Computed values

Formula  Symmetry  Case  Functional  Remark  Result
Co2ZrSb  No. 194  -  PET-OMat-S (machine-learned potential)  without LO-TO splitting  highest zone-center phonon 241 cm⁻¹
IrGa4Al  I4/mcm  -  HSE06  -  formation energy -0.42 eV per atom
RhBaO6I  No. 149  P = 5 GPa  CHGNet 0.3.0 (machine-learned potential)  -  volume 15.0 Å³ per atom
Au2Ni5Sb  No. 139  -  MACE-MPA-0 (machine-learned potential)  -  bulk modulus 158 GPa
beta-molybdenum disilicide  No. 180  uniaxial strain ∥ [11-20]: -0.5%  PBEsol  doubtful: the gap is so narrow that the bands may be crossed or inverted  calculated band gap 0.03 eV
ordered HgSe0.125Te0.875  No. 25  -  PBEsol  -  formation energy -0.17 eV per atom
Au2VNb2  No. 139  -  PBEsol  -  lowest optical phonon at the zone centre (negative if imaginary) 92.27 cm⁻¹
Mn2CaP2  No. 139  without spin polarization  PBEsol  -  volume 14.3 Å³ per atom
BiCa2I  No. 166  at the lattice parameters of Sr2BiI  CAM-B3LYP  -  calculated smallest direct gap 4.252 eV
ordered TaW0.25Mo0.75  No. 12  -  r2SCAN-L  doubtful: it includes the strain energy of another functional's geometry  formation energy -0.16 eV per atom
SnCu2SbBi2  No. 8  at the lattice parameters of SnAu2SbBi2  PBEsol  -  bulk modulus 30 GPa
CBr2Se4  Pna21  at 0.5 GPa  r2SCAN+D3(BJ)  -  lowest optical phonon at the zone centre (negative if imaginary) 18.97 cm⁻¹